Calculated properties

Compound & Space group & Case & Method & Remark & Result & measured \\
\hline
Pt3Cd & P-6m2 & - & LDA & - & energy of formation -0.08 eV per atom & - \\
Ca2MgO3 & Immm & at 4.5 GPa & HSE06 & - & calculated band gap 5.89 eV & - \\
Ti2AuC & R3m & - & HSE12s & - & volume 13.7 Å³ per atom & - \\
Mg4SSe3 & Pm-3m & - & PBEsol & doubtful: the k-mesh, or the interpolation on it, may be too coarse & mean lattice thermal conductivity at 300 K 8.861 W/(m K); mean lattice thermal conductivity at 300 K with a single isotope of each element 9.021 W/(m K) & - \\
zinc metastannate (ZnSnO3) & Amm2 & on the lattice of ZnGeO3 & r2SCAN & - & calculated band gap 0.87 eV & ZnSnO3 (phase not stated): band gap 3.5 eV (1e+20 carriers per cm³) \\
Cu2InAlSeS3 & P1 & - & HSE06 & - & calculated band gap 1.92 eV & - \\
BaPdAlGa & R3m & - & r2SCAN & doubtful & resistivity at 300 K 136.9 μΩ cm & - \\
HgBeZnTe3 & P3m1 & - & PET-MAD-S 1.6 (machine-learned potential) & - & bulk modulus 46 GPa & - \\